First-principles data

Q: What does r2SCAN ΔSCF give for Te on the O site (TeO) in monoclinic O2Zr (P21/c) (charge 0, on the O site with 3 Zr at 2.05 to 2.16 Å, atom: Zr with 7 O at 2.04 to 2.37 Å and 1 Te at 3.37 Å, 3.4 Å from the defect) (remark: such values missed their lab check, which had only other elements)?
A: The Zr 3d BE shift vs. pristine crystal is 0.14 eV, the initial-state contribution to the Zr 3d core-level shift relative to the perfect crystal is 0.26 eV and the final-state term of the Zr 3d CLS (referenced to the defect-free bulk) is -0.12 eV.

Q: What does PBEsol ΔSCF on HSE06 geometries give for a Zr atom (bonded to 7 O at 2.01 to 2.40 Å; 3.0 Å into the amorphous ZrO2 from the interface) in a stack of amorphous ZrO2 on amorphous SiO2 (remark: atoms' shifts narrowly missed their lab check; one small model of the interface)?
A: The Zr 3d CLS vs. mean BE inside a-ZrO2 is -0.17 eV, the initial-state ΔBE(Zr 3d) vs. mean line in the a-ZrO2 interior is -0.17 eV and the final-state contribution to the Zr 3d core-level shift relative to the mean line inside the amorphous ZrO2 is 0.00 eV.

Task: estimate the r2SCAN ΔSCF result for W on Hf's site next to interstitial O in HfZrO4 (Pc) (polar orthorhombic phase, Hf and Zr in alternate (001) planes, charge 0, on the O site with 2 Hf at 2.04 to 2.13 Å and 1 Zr at 2.17 Å, atom: Zr with 8 O at 2.01 to 2.39 Å, 2.4 Å from the defect) (remark: such values missed their lab check, which had only other elements).
Answer: Zr 3d BE shift vs. pristine crystal -0.15 eV, initial-state contribution to the Zr 3d core-level shift relative to the perfect crystal -0.12 eV and final-state term of the Zr 3d CLS (referenced to the defect-free bulk) -0.03 eV

Task: estimate the r2SCAN ΔSCF on HSE06 geometries result for a Zr atom (bonded to 1 H at 1.97 Å and 7 O at 2.03 to 2.38 Å; bonded to the added H; 1.0 Å into the orthorhombic Hf0.5Zr0.5O2 from the interface) at interstitial H (charge -1; 1.1 Å into the orthorhombic Hf0.5Zr0.5O2 from the interface) in a stack of orthorhombic-phase (100) Hf0.5Zr0.5O2 on top of a-SiO2 (remark: atoms' shifts narrowly missed their lab check; one small model of the interface; the alloy is an ordered stand-in).
Answer: core-level Zr 3d binding-energy shift (relative to the mean line inside the orthorhombic Hf0.5Zr0.5O2 without the defect) -0.65 eV